Simulation summary

* MgCdZn2Te4 [P3m1], 1 + 1 superlattice: PBE+D3(BJ) hole conductivity effective mass (directional harmonic mean) 0.267 m₀